| formula | theory | result |
|---|---|---|
| Na-doped SnS (10^18.4 cm⁻³) grown at 300 °C with an anion share of 1 | VASP (PBEsol with hybrid band edges) | log10 of the holes per cm³ 18.52; supersaturation -0.304 eV |
| CdTe–ZnTe alloy (25% ZnTe) doped with Li to 10^20.6 cm⁻³ and grown at 1000 °C at anion share 1 | HSE (33% exact exchange) defect energies in mass action | log10 of the holes per cm³ 19.39; log10 of the solubility per cm³ 21.03; supersaturation -0.0690 eV |